First-principles data

Within HSE06 on r2SCAN geometries, GaAs (F-43m) with Sn on 3.12% of the Ga sites (6.9×10²⁰ cm⁻³) (periodic array of neutral dopants, at the undoped r2SCAN lattice, no spin-orbit coupling) (remark: not checked against measurements; the sampled k-points may miss some valleys) is found to have an E_F relative to the CB edge (undoped host, equal number of excess electrons, jellium countercharge) of 0.732 eV. Within TASK on r2SCAN geometries, R3m InGaZnO₄ with 25% of the Ga atoms replaced by Si (3.1×10²¹ cm⁻³) (non-SOC calculation, crystal with distinct Ga and Zn layers, ordered array of charge-neutral dopants, undoped lattice constants from r2SCAN) (remark: not checked against measurements; the Fermi level is uncertain) is found to have a Fermi energy E_F above the conduction-band minimum (CBM) of 1.803 eV.